First-principles data

Crystal & Symmetry & Case & Functional & Result \\
\hline
MgAl$_{2}$Se$_{4}$ & I$\bar{4}$, tetragonal & neutral interstitial Se, 56-atom cell & DFT-HSE06 & calculated maximum bandgap in the neighbourhood of the Fermi energy 3.190 eV; calculated ε(lowest unoccupied) − ε(highest occupied) 3.190 eV \\
AgIn$_{3}$P$_{2}$Te$_{2}$ & P$\bar{4}$m2, tetragonal & Ge atom occupying an In lattice site (next to 2 P and 2 Te), 1 in 12 & DFT-PBEsol & substitution energy E$_{sub}$ 1.1 eV \\